Compound  Space group  Functional  Formation energy [eV/atom]
CoAgCu3  R3m  DFT-PBEsol  0.2
PtRh3Y4  P4/mmm  DFT (r2SCAN)  -1.0
C10H6As4Te4  Fmmm  r2SCAN+D3(BJ)-ATM  0.4
InGaAl4As4P2  Cm  MACE-MPA-0+D3(BJ) (machine-learned potential)  -0.4